DFT results

CuF6Rb in R-3 | HSE06 | ΔHf: -1.3 eV atom⁻¹